Calculated properties

DD-RSH-CAM run on α-arsenic tritelluride in C2/m, #12, point defect C_i (remark: a lower state may be missing; spin-orbit coupling matters here, and is left out; this method missed its lab check) finished: transition level above valence band (+1/0) = 0.44 eV, transition level below conduction band (+1/0) = 0.16 eV
r²SCAN with HSE06 band edges run on alpha-AlF3 in R-3c, interstitial Cr (remark: a lower state may be missing; less sure for a partly filled d or f shell; an unsure finite-size correction; the host's gap may be too narrow) finished: transition level above valence band (+2/+1) = 5.66 eV, transition level below conduction band (+2/+1) = 4.86 eV
hybrid DFT (HSE06) run on 4H-silicon carbide, N_C–P_Si, lowest-energy structure taken separately for each charge (remark: the pair may not be bound; not checked against measurements) finished: transition level above valence band (+2/0) = 2.05 eV, pressure coefficient of the transition level's height above the valence band (+2/0) = 16 meV/GPa, pressure coefficient of the transition level's depth below the conduction band (+2/0) = -14 meV/GPa
HISS run on corundum (aluminum oxide), point defect Os_Al, total spin moment of 2 μB in the +1 charge state and 1 μB in the 0 charge state (remark: this method missed its lab check) finished: transition level above valence band (+1/0) = 4.06 eV, transition level below conduction band (+1/0) = 5.38 eV
DD-RSH-CAM run on ferroelectric lithium niobate in R3c, #161, point defect Sb_Li finished: transition level above valence band (+4/+2) = 4.19 eV, transition level below conduction band (+4/+2) = 2.10 eV
HSE06 + a hydrogenic model with r²SCAN's band mass run on anatase titanium dioxide in I41/amd, #141, point defect Mg_i (remark: a lower state may be missing; the host's gap is unsure; this method missed its lab check) finished: transition level above valence band (+2/+1) = 3.67 eV, transition level below conduction band (+2/+1) = 0.02 eV, transition level above valence band (+1/0) = 3.68 eV, transition level below conduction band (+1/0) = 0.00 eV
hybrid DFT (HSE06) run on interstitial oxygen in amorphous indium zinc oxide (In:Zn = 1:2), peroxide dumbbell when relaxed at charge 0, O–In bonds of 2.23/2.32 Å at one end and 2.19/2.29/2.41 Å at the other (remark: a learned potential made the glass; not checked against measurements, and a related check on crystals missed; one site in one model) finished: transition level above valence band (0/-2) = 1.52 eV
hybrid DFT (HSE06) run on Ga adsorbed on free-standing single-layer GaTe (remark: depends on the cell's size; such values missed their lab check) finished: transition level above valence band (0/-1) = 2.28 eV, transition level below conduction band (0/-1) = -0.11 eV, transition level relative to the vacuum level (0/-1) = -3.45 eV
hybrid DFT (HSE06) run on h-BN in P63/mmc, Ge on B's site (remark: the host's gap may be too narrow; this method missed its lab check) finished: transition level above valence band (+1/0) = 2.95 eV, transition level below conduction band (+1/0) = 2.56 eV, transition level above valence band (0/-1) = 3.35 eV, transition level below conduction band (0/-1) = 2.17 eV
G0W0 from r²SCAN + r²SCAN relaxation energies run on zinc-blende boron phosphide, point defect Mo_B (remark: less sure for a partly filled d or f shell; not converged with the cell's size; not checked against measurements) finished: transition level above valence band (0/-1) = 1.61 eV
hybrid DFT (HSE06) run on sodium adatom on a free-standing trigonal-prismatic (2H) MoSe2 monolayer (remark: depends on the cell's size; such values missed their lab check) finished: transition level above valence band (+1/0) = 1.50 eV, transition level below conduction band (+1/0) = 0.48 eV, transition level relative to the vacuum level (+1/0) = -4.23 eV
DFT (r2SCAN) run on Sb atom inserted into amorphous SiO2, averaged over cells with only the lowest-energy site of each counted (remark: not checked against measurements; a learned potential made the glass) finished: transition level above valence band (+3/+2) = 0.54 eV, transition level above valence band (+2/+1) = 1.40 eV, transition level above valence band (+1/0) = 2.70 eV, transition level above valence band (0/-1) = 5.09 eV